We ran r2SCAN+U on cubic Ba2CrRuO6 [#225] (gap: own, wavelength: 589, thickness: 500) and found that its birefringence (λ = 589 nm) is 0.000.